{"formula": "triclinic ordered Hf₀.₈₇₅Ti₀.₁₂₅O₂", "sg": "P1, #1", "xc": "r²SCAN with HSE06 band edges", "remark": "only lower bounds", "p-type pinning level above the valence band edge [eV]": 1.08, "n-type Fermi-level limit below the conduction band edge [eV]": 0.06}
{"formula": "GaAl2As3", "sg": "Cc", "xc": "r²SCAN with HSE06 band edges", "p-type pinning level above the valence band edge [eV]": -0.45, "n-type Fermi-level limit below the conduction band edge [eV]": -0.15}
{"formula": "zeta-niobia", "xc": "r²SCAN with HSE06 band edges", "p-type pinning level above the valence band edge [eV]": 1.82, "n-type Fermi-level limit below the conduction band edge [eV]": -0.35}
{"formula": "tetragonal LiO₂Rb₅Te", "sg": "P4/mmm, #123", "xc": "r²SCAN+rVV10 with HSE06 band edges", "remark": "only lower bounds", "p-type pinning level above the valence band edge [eV]": 0.36, "n-type Fermi-level limit below the conduction band edge [eV]": -0.51}
{"formula": "orthorhombic ordered InAs₀.₇₅P₀.₂₅", "sg": "Pmm2, #25", "xc": "r²SCAN+rVV10 with HSE06 band edges", "p-type pinning level above the valence band edge [eV]": -0.53, "n-type Fermi-level limit below the conduction band edge [eV]": -1.10}
{"formula": "orthorhombic CuHfInS₄", "sg": "Imma, #74", "xc": "r²SCAN with HSE06 band edges", "p-type pinning level above the valence band edge [eV]": 0.70, "n-type Fermi-level limit below the conduction band edge [eV]": -0.16}
{"formula": "rhombohedral bismuth scandate", "sg": "R3c, #161", "xc": "r²SCAN with HSE06 band edges", "p-type pinning level above the valence band edge [eV]": 1.19, "n-type Fermi-level limit below the conduction band edge [eV]": 1.43}
{"formula": "orthorhombic yttrium molybdate", "sg": "Pba2, #32", "xc": "r²SCAN with HSE06 band edges", "p-type pinning level above the valence band edge [eV]": 1.80}
{"formula": "tetragonal potassium uranate", "sg": "I4/mmm, #139", "xc": "r²SCAN with HSE06 band edges", "remark": "only lower bounds", "p-type pinning level above the valence band edge [eV]": 0.68, "n-type Fermi-level limit below the conduction band edge [eV]": -0.54}
{"formula": "monoclinic Al₄O₈Ti", "sg": "C2/m, #12", "xc": "r²SCAN with HSE06 band edges", "remark": "only lower bounds", "p-type pinning level above the valence band edge [eV]": 2.03, "n-type Fermi-level limit below the conduction band edge [eV]": 0.05}
{"formula": "BaRh2Ge4S6", "sg": "Pbca", "xc": "r²SCAN with HSE06 band edges", "p-type pinning level above the valence band edge [eV]": -0.12}
{"formula": "monoclinic CdCu₂GeSSe₃", "sg": "Cm, #8", "xc": "r²SCAN with HSE06 band edges", "p-type pinning level above the valence band edge [eV]": 0.08, "n-type Fermi-level limit below the conduction band edge [eV]": 0.26}
{"formula": "Al2Ge2O7", "sg": "C2/c", "xc": "r²SCAN with HSE06 band edges", "remark": "only lower bounds", "p-type pinning level above the valence band edge [eV]": 1.84}
{"formula": "tetragonal ordered ZnTe₀.₂Se₀.₈", "sg": "I-4m2, #119", "xc": "r²SCAN with HSE06 band edges", "p-type pinning level above the valence band edge [eV]": -0.46, "n-type Fermi-level limit below the conduction band edge [eV]": -0.06}
{"formula": "hexagonal AuCuGa₂O₄", "sg": "P-6m2, #187", "xc": "r²SCAN with HSE06 band edges", "remark": "only lower bounds", "p-type pinning level above the valence band edge [eV]": -0.74, "n-type Fermi-level limit below the conduction band edge [eV]": 0.76}
{"formula": "monoclinic Ga₂O₇Si₂", "sg": "P2₁/c, #14", "xc": "r²SCAN with HSE06 band edges", "remark": "only lower bounds", "p-type pinning level above the valence band edge [eV]": 1.33, "n-type Fermi-level limit below the conduction band edge [eV]": 0.46}
{"formula": "orthorhombic CaO₄Y₂", "sg": "Cmcm, #63", "xc": "r²SCAN with HSE06 band edges", "p-type pinning level above the valence band edge [eV]": 1.87, "n-type Fermi-level limit below the conduction band edge [eV]": -0.18}
{"formula": "Zr(PO4)F", "sg": "C2/c", "xc": "r²SCAN with HSE06 band edges", "p-type pinning level above the valence band edge [eV]": 1.66, "n-type Fermi-level limit below the conduction band edge [eV]": 1.78}
{"formula": "orthorhombic Ba₂O₃Sr", "sg": "Immm, #71", "xc": "r²SCAN with HSE06 band edges", "p-type pinning level above the valence band edge [eV]": 0.16, "n-type Fermi-level limit below the conduction band edge [eV]": -0.64}
{"formula": "rhombohedral SSb₂Te₂", "sg": "R-3m, #166", "xc": "r²SCAN+rVV10 with HSE06 band edges", "p-type pinning level above the valence band edge [eV]": -0.33, "n-type Fermi-level limit below the conduction band edge [eV]": 0.08}
{"formula": "trigonal selenium", "xc": "r²SCAN+rVV10 with HSE06 band edges", "p-type pinning level above the valence band edge [eV]": -0.62}
{"formula": "tetragonal Ca₂GeMg₂Si", "sg": "P4mm, #99", "xc": "r²SCAN with HSE06 band edges", "p-type pinning level above the valence band edge [eV]": -0.78, "n-type Fermi-level limit below the conduction band edge [eV]": -0.56}
{"formula": "monoclinic ZrO2", "sg": "P21/c", "xc": "r²SCAN with HSE06 band edges", "p-type pinning level above the valence band edge [eV]": 1.10, "n-type Fermi-level limit below the conduction band edge [eV]": -0.42}
{"formula": "trigonal Mg₂N₂Sr", "sg": "P-3m1, #164", "xc": "r²SCAN with HSE06 band edges", "p-type pinning level above the valence band edge [eV]": 0.40, "n-type Fermi-level limit below the conduction band edge [eV]": 0.23}
{"formula": "K3Ag3As2", "sg": "R-3m", "xc": "r²SCAN+rVV10 with HSE06 band edges", "remark": "only lower bounds", "p-type pinning level above the valence band edge [eV]": -0.62, "n-type Fermi-level limit below the conduction band edge [eV]": -0.33}
{"formula": "monoclinic Ba₂F₂O₉Ti₄", "sg": "C2/m, #12", "xc": "r²SCAN with HSE06 band edges", "remark": "only lower bounds", "p-type pinning level above the valence band edge [eV]": 2.02, "n-type Fermi-level limit below the conduction band edge [eV]": -0.35}
{"formula": "pyrochlore La2Hf2O7", "sg": "Fd-3m", "xc": "r²SCAN with HSE06 band edges", "p-type pinning level above the valence band edge [eV]": 1.15, "n-type Fermi-level limit below the conduction band edge [eV]": 0.77}
{"formula": "orthorhombic indium titanate", "sg": "Pnma, #62", "xc": "r²SCAN with HSE06 band edges", "p-type pinning level above the valence band edge [eV]": 1.61, "n-type Fermi-level limit below the conduction band edge [eV]": -0.68}
{"formula": "Mg2C3", "sg": "C2/m", "xc": "r²SCAN with HSE06 band edges", "p-type pinning level above the valence band edge [eV]": 0.30, "n-type Fermi-level limit below the conduction band edge [eV]": 0.10}
{"formula": "monoclinic lanthanum oxysulfate", "sg": "C2/c, #15", "xc": "r²SCAN with HSE06 band edges", "p-type pinning level above the valence band edge [eV]": 1.09, "n-type Fermi-level limit below the conduction band edge [eV]": 2.34}
{"formula": "delafossite AgO₂Rh", "sg": "R-3m, #166", "xc": "r²SCAN with HSE06 band edges", "p-type pinning level above the valence band edge [eV]": -1.06, "n-type Fermi-level limit below the conduction band edge [eV]": 0.25}
{"formula": "2H-tungsten disulphide", "sg": "P6₃/mmc, #194", "xc": "r²SCAN+rVV10 with HSE06 band edges", "p-type pinning level above the valence band edge [eV]": -2.20, "n-type Fermi-level limit below the conduction band edge [eV]": -1.10}